We ran HSE on SnSi3CGe3 (Pmm2) and found that its formation energy per atom is 0.21 eV atom⁻¹.

We ran r²SCAN on MgTiCu₄In₂ intermetallic (P4/mmm) and found that its formation energy per atom is -0.13 eV atom⁻¹.